Sr₂IrSi₃(1 1 1) [Fmmm, orthorhombic], top layer 2 Si, then 2 Sr by DFT-r2SCAN → work function 3.45 eV
CaLaPdZn(0 0 1) [Amm2, orthorhombic], top layer Ca, then Zn by DFT-r2SCAN → work function 2.88 eV
HoFe₂Ge₂(1 0 1) [I4/mmm, tetragonal], top layer Ho, then Fe by DFT-r2SCAN → work function 2.71 eV
Nb₃AlC₂(0001) [P6₃/mmc, hexagonal], top layer Al, then Nb by DFT-r2SCAN → work function 4.11 eV
SrPdIn₂(0 0 1) [Cmcm, orthorhombic], top layer SrPd, then In by DFT-r2SCAN → work function 2.72 eV
ScPtZn(0 1 0) [Cmcm, orthorhombic], top layer Pt, then Sc by DFT-r2SCAN → work function 3.84 eV
LaTiGe3 [P63/mmc], (10-10) surface, ending in Ge over La by DFT-r2SCAN → work function 4.09 eV
Hg₅Te₄S(101̄1) [R3m, rhombohedral], top layer half a plane of Hg, then Te, Hg and Te by r²SCAN+rVV10 → work function 4.91 eV
Ru [P63/mmc], (10-11) surface, ending in half a plane of Ru over Ru and Ru by DFT-r2SCAN → work function 4.78 eV; vs experimental value: Ru (hcp, P63/mmc): work function 4.52 eV (photoelectric)
La₂YRhAl₃Si₂(0 1 1) [Amm2, orthorhombic], top layer Si, then La by DFT-r2SCAN → work function 3.18 eV
Y2Ir5B4 [Fmmm], (111) surface, ending in Y over B by DFT-r2SCAN → work function 3.36 eV
Mn₃Al₅(1 0 1) [I4/mmm, tetragonal], top layer Al, then Al and Mn by DFT-r2SCAN → work function 4.20 eV
PtSbS(1 0 0) [P2₁3, cubic], top layer SbS, then Pt by DFT-r2SCAN → work function 4.97 eV
La5Si3 [I4/mcm], (101) surface, ending in La over La and Si by DFT-r2SCAN → work function 2.57 eV
La4Pd3Ga [Pmm2], (001) surface, ending in La over Pd, Pd, La and La by DFT-r2SCAN → work function 2.58 eV
YPdPtSi₂(0 0 1) [P4/nmm, tetragonal], top layer Y, then Pt by DFT-r2SCAN → work function 2.86 eV
Y₅Ge₆(0 1 0) [Cmmm, orthorhombic], top layer half a plane of Y, then Ge by DFT-r2SCAN → work function 2.86 eV
LaIrGe(1 0 1) [I4₁md, tetragonal], top layer La, then Ir by DFT-r2SCAN → work function 2.60 eV
TiW₇(1 0 1) [P4/mmm, tetragonal], top layer 2 W, then 2 W and 2 W by DFT-r2SCAN → work function 4.24 eV
Sc₆Se₅S(0 1 0) [C2/m, monoclinic], top layer 2 Se, then 2 Sc by DFT-r2SCAN → work function 2.99 eV
orthorhombic iron tetraboride(0 1 0), top layer half a plane of B, then Fe by DFT-r2SCAN → work function 3.75 eV
Y₅Rh₄Ir(0 0 1) [P4/mmm, tetragonal], top layer Rh, then Y, Rh, Y, Rh, Y and Rh by DFT-r2SCAN → work function 4.07 eV
CoIr3 [I4/mmm], (101) surface, ending in Ir over Ir and Ir by DFT-r2SCAN → work function 5.14 eV
ThNi₂B₂C(0 0 1) [I4/mmm, tetragonal], top layer ThC, then B by DFT-r2SCAN → work function 2.95 eV